Crystal  Symmetry  Method  Result
AgGa6Sn  P-1  r2SCAN meta-GGA  average atomic basin volume of silver from Bader analysis 20.2 Å3; average atomic basin volume of gallium from Bader analysis 18.6 Å3; average atomic basin volume of tin from Bader analysis 24.6 Å3
trigonal ordered Rb1.5Na0.5ZnF4  P-3m1  r2SCAN meta-GGA  average atomic basin volume of rubidium from Bader analysis 25.5 Å3; average atomic basin volume of sodium from Bader analysis 7.7 Å3; average atomic basin volume of zinc from Bader analysis 11.3 Å3; average atomic basin volume of fluorine from Bader analysis 17.0 Å3
A15-type V3Ge  -  r2SCAN meta-GGA  average atomic basin volume of vanadium from Bader analysis 11.7 Å3; average atomic basin volume of germanium from Bader analysis 18.2 Å3
monoclinic NbTe3O9  Cc  r2SCAN meta-GGA  average atomic basin volume of niobium from Bader analysis 9.3 Å3; average atomic basin volume of tellurium from Bader analysis 16.7 Å3; average atomic basin volume of oxygen from Bader analysis 15.1 Å3
cubic RhAl7  Fm-3m  r2SCAN meta-GGA  average atomic basin volume of rhodium from Bader analysis 25.0 Å3; average atomic basin volume of aluminum from Bader analysis 13.7 Å3
monoclinic LiBaBiSe3  P21/m  r²SCAN+rVV10  average atomic basin volume of lithium from Bader analysis 3.6 Å3; average atomic basin volume of barium from Bader analysis 28.0 Å3; average atomic basin volume of bismuth from Bader analysis 23.6 Å3; average atomic basin volume of selenium from Bader analysis 37.7 Å3
monoclinic Sc4CoZn  C2/c  r2SCAN meta-GGA  average atomic basin volume of scandium from Bader analysis 14.9 Å3; average atomic basin volume of cobalt from Bader analysis 26.1 Å3; average atomic basin volume of zinc from Bader analysis 35.8 Å3
monoclinic Y3AuAl3  C2/m  r2SCAN meta-GGA  average atomic basin volume of yttrium from Bader analysis 17.9 Å3; average atomic basin volume of gold from Bader analysis 34.6 Å3; average atomic basin volume of aluminum from Bader analysis 25.3 Å3